{"formula": "gaseous [Mo(NH2)4]2", "xc": "PBE0-D3(BJ)", "shortest Mo-N distance (centre to ligand) [Å]": 1.940, "longest Mo-N distance (centre to ligand) [Å]": 2.117, "intrinsic atomic orbital charge on the central Mo [e]": 1.23, "Bader charge on the central Mo [e]": 1.95, "distance between the two central atoms [Å]": 2.476}